r2SCAN predicts that the (101) surface plane of YPtGa (Pnma) has a work function of 3.2 eV.